Computed values

crystal	symmetry	functional	result
ScRuH	Pmma	DFT-r2SCAN	Sc 3d partial density of states at the Fermi level per eV per Sc atom 0.10; Ru 4d partial density of states at the Fermi level per eV per Ru atom 0.29; H 1s partial density of states at the Fermi level per eV per H atom 0.011
Mg3Ir4Si	I4/mmm	DFT-r2SCAN	Ir 5d partial density of states at the Fermi level per eV per Ir atom 0.30; Si 3p partial density of states at the Fermi level per eV per Si atom 0.19
Ba3Pd4Sn4	Immm	DFT-r2SCAN	Ba 5d partial density of states at the Fermi level per eV per Ba atom 0.48; Pd 4d partial density of states at the Fermi level per eV per Pd atom 0.27; Sn 5s partial density of states at the Fermi level per eV per Sn atom 0.045; Sn 5p partial density of states at the Fermi level per eV per Sn atom 0.81
ScHfGa₂	Amm2	DFT-r2SCAN	Sc 3d partial density of states at the Fermi level per eV per Sc atom 0.87; Hf 5d partial density of states at the Fermi level per eV per Hf atom 1.02; Ga 4s partial density of states at the Fermi level per eV per Ga atom 0.007; Ga 4p partial density of states at the Fermi level per eV per Ga atom 0.22
Ba2Ir3PdSn4	P-4m2	DFT-r2SCAN	Ba 5d partial density of states at the Fermi level per eV per Ba atom 0.58; Ir 5d partial density of states at the Fermi level per eV per Ir atom 0.75; Pd 4d partial density of states at the Fermi level per eV per Pd atom 0.30; Sn 5s partial density of states at the Fermi level per eV per Sn atom 0.062; Sn 5p partial density of states at the Fermi level per eV per Sn atom 0.55
PdPtZn₃Sn₂	P6₃/mmc	DFT-r2SCAN	Pd 4d partial density of states at the Fermi level per eV per Pd atom 0.12; Pt 5d partial density of states at the Fermi level per eV per Pt atom 0.14; Zn 3d partial density of states at the Fermi level per eV per Zn atom 0.006; Sn 5s partial density of states at the Fermi level per eV per Sn atom 0.059; Sn 5p partial density of states at the Fermi level per eV per Sn atom 0.34
MoNi₈Ir₂	P1̄	DFT-r2SCAN	Mo 4d partial density of states at the Fermi level per eV per Mo atom 0.87; Ni 3d partial density of states at the Fermi level per eV per Ni atom 0.97; Ir 5d partial density of states at the Fermi level per eV per Ir atom 0.86
Fe3Sb(PO4)4	Pm	r2SCAN+U	Fe 3d partial density of states at the Fermi level per eV per Fe atom 0.19; Sb 5s partial density of states at the Fermi level per eV per Sb atom 0.83; Sb 5p partial density of states at the Fermi level per eV per Sb atom 0.017; P 3p partial density of states at the Fermi level per eV per P atom 0.013; O 2p partial density of states at the Fermi level per eV per O atom 0.062
ordered Zr₀.₂Ti₀.₈Ru	P4/mmm	DFT-r2SCAN	Zr 4d partial density of states at the Fermi level per eV per Zr atom 0.28; Ti 3d partial density of states at the Fermi level per eV per Ti atom 0.27; Ru 4d partial density of states at the Fermi level per eV per Ru atom 0.12
Pd12Cu6In	R-3	DFT-r2SCAN	Pd 4d partial density of states at the Fermi level per eV per Pd atom 0.80; Cu 3d partial density of states at the Fermi level per eV per Cu atom 0.18; In 5s partial density of states at the Fermi level per eV per In atom 0.049; In 5p partial density of states at the Fermi level per eV per In atom 0.17
SrZn₁₁	I4₁/amd	DFT-r2SCAN	Sr 4d partial density of states at the Fermi level per eV per Sr atom 0.40; Zn 3d partial density of states at the Fermi level per eV per Zn atom 0.004
ordered LaGa₂.₅Al₀.₅	Amm2	DFT-r2SCAN	La 5d partial density of states at the Fermi level per eV per La atom 0.43; La 4f partial density of states at the Fermi level per eV per La atom 0.075; Ga 4s partial density of states at the Fermi level per eV per Ga atom 0.019; Ga 4p partial density of states at the Fermi level per eV per Ga atom 0.21; Al 3p partial density of states at the Fermi level per eV per Al atom 0.21
YScS	Pmmn	DFT-r2SCAN	Y 4d partial density of states at the Fermi level per eV per Y atom 0.87; Sc 3d partial density of states at the Fermi level per eV per Sc atom 0.76; S 3p partial density of states at the Fermi level per eV per S atom 0.049
Ba₃In₂SnBi₆	P3̄m1	r2SCAN+rVV10	Bi 6p partial density of states at the Fermi level per eV per Bi atom 0.39
Sr₄Pd₂Ag₃	C2/m	DFT-r2SCAN	Sr 4d partial density of states at the Fermi level per eV per Sr atom 0.59; Pd 4d partial density of states at the Fermi level per eV per Pd atom 0.12; Ag 4d partial density of states at the Fermi level per eV per Ag atom 0.043
La₂Ni₆ZnGe	C2/m	DFT-r2SCAN	La 5d partial density of states at the Fermi level per eV per La atom 0.51; La 4f partial density of states at the Fermi level per eV per La atom 0.057; Ni 3d partial density of states at the Fermi level per eV per Ni atom 0.54; Zn 3d partial density of states at the Fermi level per eV per Zn atom 0.017; Ge 4s partial density of states at the Fermi level per eV per Ge atom 0.045; Ge 4p partial density of states at the Fermi level per eV per Ge atom 0.62
Ni₅Cu₃	Cmmm	DFT-r2SCAN	Ni 3d partial density of states at the Fermi level per eV per Ni atom 0.92; Cu 3d partial density of states at the Fermi level per eV per Cu atom 0.20
Sc₂IrGa	P4/mmm	DFT-r2SCAN	Sc 3d partial density of states at the Fermi level per eV per Sc atom 0.44; Ir 5d partial density of states at the Fermi level per eV per Ir atom 0.27; Ga 4s partial density of states at the Fermi level per eV per Ga atom 0.044; Ga 4p partial density of states at the Fermi level per eV per Ga atom 0.19
ScMgPtAg	F-43m	DFT-r2SCAN	Sc 3d partial density of states at the Fermi level per eV per Sc atom 1.02; Pt 5d partial density of states at the Fermi level per eV per Pt atom 0.20; Ag 4d partial density of states at the Fermi level per eV per Ag atom 0.053
Ir₂Zn	Cm	DFT-r2SCAN	Ir 5d partial density of states at the Fermi level per eV per Ir atom 0.87; Zn 3d partial density of states at the Fermi level per eV per Zn atom 0.018
CaCuAgGa₂	I4̄m2	DFT-r2SCAN	Ca 3d partial density of states at the Fermi level per eV per Ca atom 0.47; Cu 3d partial density of states at the Fermi level per eV per Cu atom 0.13; Ag 4d partial density of states at the Fermi level per eV per Ag atom 0.083; Ga 4s partial density of states at the Fermi level per eV per Ga atom 0.057; Ga 4p partial density of states at the Fermi level per eV per Ga atom 0.63
CrB-type niobium monoboride	-	DFT-r2SCAN	Nb 4d partial density of states at the Fermi level per eV per Nb atom 0.41; B 2p partial density of states at the Fermi level per eV per B atom 0.043
SrPd2P2	I4/mmm	DFT-r2SCAN	Sr 4d partial density of states at the Fermi level per eV per Sr atom 0.23; Pd 4d partial density of states at the Fermi level per eV per Pd atom 0.33; P 3p partial density of states at the Fermi level per eV per P atom 0.35
Hf₂WGa₂	P4/mbm	DFT-r2SCAN	Hf 5d partial density of states at the Fermi level per eV per Hf atom 0.53; W 5d partial density of states at the Fermi level per eV per W atom 0.95; Ga 4s partial density of states at the Fermi level per eV per Ga atom 0.003; Ga 4p partial density of states at the Fermi level per eV per Ga atom 0.12